DFT results

Formula, Symmetry, System, Functional, Result
BaCaBi3, Pnna, (210) surface, r2SCAN+rVV10, work function 3.39 eV
Mg2Sn3O8, No. 186, -, DFT (r2SCAN), density 5.61 g/cm³; energy above competing phases 67 meV/atom; cohesive energy 4.91 eV/atom
orthorhombic CaZrO3, Pnma, -, "a learned potential, on slabs that it relaxed and DFT didn't", "mean surface energy of the equilibrium shape, from slabs that a learned potential relaxed and DFT didn't 1.53 J/m²; share of the equilibrium shape on its main form of face, from slabs that a learned potential relaxed and DFT didn't 43 %; flatness of the equilibrium shape, from slabs that a learned potential relaxed and DFT didn't 1.01; elongation of the equilibrium shape, from slabs that a learned potential relaxed and DFT didn't 1.04; sphericity of the equilibrium shape, from slabs that a learned potential relaxed and DFT didn't 0.94"
K2Cu2ThS4, No. 12, -, DFT (r2SCAN), formation energy -1.43 eV/atom